Simulation summary

Calculations on Be2Zn3CdS4Te2 (P1) with PET-MAD-S 1.6+D3(BJ) (machine-learned potential) yield a shear modulus (Hill average) of 33.46 GPa, a Young's modulus (Hill average) of 86.13 GPa, a highest zone-centre vibration of the computed cell of 568.0 cm⁻¹, a Poisson's ratio (Hill average) of 0.287, a longitudinal speed of sound in a polycrystal of 4.871 km/s and a transverse speed of sound in a polycrystal of 2.661 km/s.
Calculations on KNaS (P63/mmc) with LDA (remark: doubtful: it relaxed to a cell whose proportions differ from the given one's by over 8%) yield a hole mass (harmonic mean over directions) of 0.630 m_e, a shear modulus (Hill average) of 17.53 GPa, a Young's modulus (Hill average) of 42.78 GPa, an elastic constant C11 of 70.82 GPa and an elastic constant C12 of 25.70 GPa.